First-principles data

At the r2SCAN+rVV10 level, Ir/Mo(110) (single adatom) (remark: this method missed its lab check on barriers) shows a hopping diffusion barrier in the easiest direction of 0.794 eV.